DFT results

Pt4Au2Ag3 [C2/m]; DFT (r2SCAN); average distance from the Pt site to its 12 nearest neighbors 2.846 Å
CuPt [C2]; DFT-PBEsol; average distance from the Pt site to its 12 nearest neighbors 2.669 Å
Al5Pt3 [C2/m]; DFT (r2SCAN); average distance from the Pt site to its 12 nearest neighbors 2.746 Å